Simulation summary

1. GaAl4P5 (I-4m2): AM05 volume 20.6 Å3/atom
2. O9Pb3SnTi2 (P4/mmm): DFT-PBE volume 13.0 Å3/atom